Simulation summary

Formula & System & Functional & Remark & Transition level above valence band of amorphous InGa3Zn2O8 (+2/0) [eV] \\
\hline
an O vacancy near the interface of amorphous HfO2 on amorphous InGa3Zn2O8 & 5.0 Å into the amorphous InGa3Zn2O8 from interface 1, at a site bonded to 2 Ga + 1 Zn & HISS & one site in one model; one charge is only metastable; the glass itself may hold the carrier; includes a wider rearrangement of the stack; a lower structure may be missing; the same calculation in HSE06 missed its lab check & 4.28 \\
V_O defect in the interface region of a-Al$_2$O$_3$ on a-InGa$_3$Zn$_2$O$_8$ & 1.2 angstroms inside the Al$_2$O$_3$ (amorphous) from interface 1 & TASK & one site in one model; a nearby site is lower; a lower state of another sort isn't counted; includes a wider rearrangement of the stack; a lower structure may be missing; the same calculation in HSE06 missed its lab check & 2.36 \\